We ran CCSD(T)//ωB97X-D3(BJ) on the electron-induced heterolytic cleavage SbOF$_3$ → SbF$_3$⁺ + O⁻ in the gas phase (remark: not checked against measurements) and found that its thermochemical threshold at 0 K is 12.67 eV.
We ran r²SCAN+rVV10 on wz-ZnO with a cation-site Mg concentration of 16.7% ((0001)-oriented film at +1% biaxial strain, single Zn$_{40}$Mg$_8$O$_{48}$ special quasirandom structure) (remark: not checked against measurements) and found that its lattice parameter a is 3.264 angstrom and its lattice constant c is 5.122 angstrom.